Simulation summary

Compound  Symmetry  Method  Result
ordered V2Te0.75Se0.25  No. 107  r2SCAN+D3(BJ)  mass density 6.884 g cm⁻³; average nearest-neighbor distance 2.614 Å; unit cell dimension a 4.509 Å; unit-cell edge length c 20.63 Å; average distance from Se to its 5 nearest neighbors 2.527 Å; average distance from Te to its 5 nearest neighbors 2.770 Å
Ba3Te  No. 12  PBEsol  mass density 4.111 g cm⁻³; average nearest-neighbor distance 3.690 Å; average distance from Te to its 6 nearest neighbors 3.391 Å
Fe3CoPt2  P4/mmm  PBEsol  mass density 13.52 g cm⁻³; average nearest-neighbor distance 2.541 Å; unit cell dimension a 2.701 Å; unit-cell edge length c 10.38 Å; mean Pt-site bond distance (CN = 12) 2.671 Å
PbLiNa2  No. 216  PBEsol  mass density 4.348 g cm⁻³; average nearest-neighbor distance 3.184 Å; unit cell dimension a 7.352 Å; mean Li-site bond distance (CN = 8) 3.184 Å
NbAg3S2Te2  No. 5  PBEsol  mass density 6.072 g cm⁻³; average nearest-neighbor distance 2.437 Å; unit cell dimension a 12.91 Å; b-axis length 5.863 Å; unit-cell edge length c 5.975 Å; conventional unit cell angle β 117.2 deg
PbGeTe4  No. 97  r²SCAN  mass density 6.980 g cm⁻³; average nearest-neighbor distance 2.959 Å; average distance from Pb to its 8 nearest neighbors 3.309 Å; average distance from Ge to its 8 nearest neighbors 3.309 Å
Cd2MgO3  No. 9  r²SCAN  mass density 5.629 g cm⁻³; average nearest-neighbor distance 2.043 Å; unit cell dimension a 5.968 Å; b-axis length 10.46 Å; unit-cell edge length c 5.924 Å; conventional unit cell angle β 108.5 deg
In3Hg2Li3Te8  No. 81  r²SCAN  mass density 5.482 g cm⁻³; average nearest-neighbor distance 2.782 Å; unit cell dimension a 6.511 Å; unit-cell edge length c 12.77 Å; mean Li-site bond distance (CN = 4) 2.764 Å
ordered BaZn0.75Cd0.25Sn  No. 44  r²SCAN  mass density 5.683 g cm⁻³; average nearest-neighbor distance 3.040 Å; unit cell dimension a 4.751 Å; b-axis length 19.88 Å; unit-cell edge length c 8.246 Å; average distance from Zn to its 3 nearest neighbors 2.726 Å
Pd2MgCaGe2  No. 164  r²SCAN  mass density 6.186 g cm⁻³; average nearest-neighbor distance 2.673 Å; unit cell dimension a 4.330 Å; unit-cell edge length c 6.984 Å; mean Ge-site bond distance (CN = 10) 2.862 Å
Ni2YGeP  No. 107  r²SCAN  mass density 6.919 g cm⁻³; average nearest-neighbor distance 2.425 Å; unit cell dimension a 3.934 Å; unit-cell edge length c 9.613 Å; mean Ni-site bond distance (CN = 4) 2.297 Å
InAuSe4  No. 12  PBEsol  mass density 7.577 g cm⁻³; average nearest-neighbor distance 2.541 Å; unit cell dimension a 11.91 Å; b-axis length 3.923 Å; unit-cell edge length c 6.881 Å; conventional unit cell angle β 121.2 deg